| compound | space group | system | theory | result |
|---|---|---|---|---|
| trigonal Tl2ZrF6(10-10) | P-3m1 | 10.5 Å film | HSE06 hybrid DFT | surface formation energy 0.09 J/m² |
| Ta3Ir2PdGaAlIn | Pm | - | PET-OMAD-S (machine-learned potential) | shear modulus (VRH average) 86.24 GPa; VRH-averaged elastic modulus E 227.0 GPa; Γ-point frequency of the computational cell's topmost phonon branch 331.4 cm^-1; E_mix (ref. Ta3Ir2PdGaAl2 and Ta3Ir2PdGaIn2, both Amm2) 3.272 meV atom⁻¹; VRH Poisson's ratio 0.316; longitudinal wave velocity of the polycrystalline aggregate 4.710 km s⁻¹ |
| monoclinic ordered WS1.5Te0.25Se0.25 | Pm | - | r2SCAN+D3(BJ) | incompressibility 58 GPa |
| orthorhombic ordered TlOCl0.5Br0.5 | Pmm2 | atomically thin sheet, 3 layers | HSE06+D3 | calculated min. direct gap 1.501 eV |